Relaxed structures from a DFT study of the reaction RhCl(CO)2* → RhCl(CO)* + CO* on Al/Rh-terminated RhAl(110) precovered with 5.9 CH3 per nm²

They can include metastable forms and reference structures, such as a clean host or a free molecule. Learned potentials proposed many of the starting structures, and made any amorphous part.

A slab (Al32C6H18Rh32), relaxed in rev-vdW-DF2 with the first 32 atoms held:
88
Lattice="10.3569 0 0 -3.4523 9.7646 0 0 0 25" pbc="T T F"
Rh 0.863 1.221 6
Al 3.452 1.221 6
Rh 6.042 1.221 6
Al 8.631 1.221 6
Al 0 3.662 6
Rh 2.589 3.662 6
Al 5.178 3.662 6
Rh 7.768 3.662 6
Rh -0.863 6.103 6
Al 1.726 6.103 6
Rh 4.315 6.103 6
Al 6.905 6.103 6
Al -1.726 8.544 6
Rh 0.863 8.544 6
Al 3.452 8.544 6
Rh 6.042 8.544 6
Al 0 0 8.114
Rh 2.589 0 8.114
Al 5.178 0 8.114
Rh 7.768 0 8.114
Rh -0.863 2.441 8.114
Al 1.726 2.441 8.114
Rh 4.315 2.441 8.114
Al 6.905 2.441 8.114
Al -1.726 4.882 8.114
Rh 0.863 4.882 8.114
Al 3.452 4.882 8.114
Rh 6.042 4.882 8.114
Rh -2.589 7.324 8.114
Al 0 7.324 8.114
Rh 2.589 7.324 8.114
Al 5.179 7.324 8.114
Rh 0.834 1.24 10.187
Rh 6.013 1.24 10.186
Rh 2.584 3.665 10.185
Rh 7.762 3.665 10.185
Rh -0.837 6.095 10.196
Rh 4.341 6.095 10.196
Al -1.727 8.544 10.226
Rh 0.859 8.535 10.199
Al 3.451 8.544 10.226
Rh 6.038 8.535 10.199
Al 3.426 1.218 10.272
Al 8.604 1.218 10.272
Al -0.003 3.666 10.289
Al 5.176 3.666 10.289
Al 1.746 6.117 10.278
Al 6.924 6.117 10.278
Al 5.108 0.04 12.341
Al 10.287 0.04 12.341
Al -1.716 4.887 12.336
Al 3.462 4.887 12.335
Rh -2.575 7.416 12.277
Rh 2.604 7.416 12.276
Rh -0.96 9.757 12.266
Rh 4.218 9.757 12.266
Al 1.701 2.449 12.373
Rh 4.266 2.424 12.388
Al 6.879 2.449 12.373
Rh 9.445 2.424 12.389
Rh 0.903 4.915 12.377
Rh 6.081 4.914 12.377
Al 0.033 7.312 12.426
Al 5.212 7.312 12.425
C -1.087 8.062 14.142
C 4.093 8.065 14.141
C 1.012 5.013 14.546
C 6.178 5.014 14.547
H -2.04 7.649 14.53
H 3.14 7.651 14.53
H -1.018 9.103 14.516
H 4.16 9.106 14.514
C 4.099 2.372 14.556
C 9.27 2.382 14.556
H -0.283 7.502 14.66
H 4.898 7.507 14.659
H 3.472 1.545 14.91
H 8.681 1.528 14.912
H 3.682 3.315 14.936
H 8.806 3.305 14.931
H 1.475 4.099 14.942
H 6.603 4.083 14.945
H 1.591 5.875 14.902
H 6.788 5.854 14.904
H -0.074 2.314 14.974
H 5.109 2.253 14.972
H -0.006 5.076 14.954
H 5.162 5.118 14.951
